Computed values

compound; system; theory; remark; lower transverse-mode frequency of nitrogen in the rigid-lattice approximation [cm^-1]; higher of the two N vibrational frequencies perpendicular to the path (host atoms fixed) [cm^-1]
N in-diffusion saddle point for the mixed Ni–Si termination of NiSi(010); axes b < a < c, 1.7 N atoms/nm², between its most stable site up to 2.15 Å deep and that 2.15 to 4.3 Å deep; rev-vdW-DF2; the saddle leads to a state with a displaced host atom; 512; 758
the transition state for diffusion of N into the Mo(111) surface; the most weakly bound atom of an adsorbed layer of 9.7 N atoms/nm² (5 per cell), with the others left on the surface, between its most stable site up to 2.15 Å deep and that 2.15 to 4.3 Å deep; rev-vdW-DF2; "the layer reconstructs the surface, and other reconstructions may be lower; a whole plane shifted sideways, so it may depend on the slab's size; the saddle leads to a state with another adatom moved"; 550; 641